Within PBEsol, orthorhombic Sn₃ZrO₈ (#18) is found to have an energy of formation of -2.14 eV/atom.

A (1 2 1) slab of tetragonal SnAu₄Pd₅ (#83) was studied in r2SCAN, where its surface energy equals 1.17 J/m2.